Calculated properties

* monoclinic Mg2SnGeN4 [Pc], +1% uniaxial strain along [001]: PET-MAD-S 1.6 (machine-learned potential) volume 12.9 Å³ per atom
* tetragonal Cu4InAu3Sn4 [P4mm], -0.8% biaxial strain in the (001) plane: GGA-PBE density of states within about 0.4 eV of the Fermi level 0.331 states/eV per atom, mean in-plane stress, positive in tension -0.950 GPa
* rhombohedral Sc3InN4 [R-3m], +3.6% uniaxial strain along [1-100]: GGA-PBE (remark: doubtful) mean electron effective mass 0.43 electron masses
* MgAl2CGe [P3m1], +2.4% uniaxial strain along [0001]: LDA volume 15.2 Å³ per atom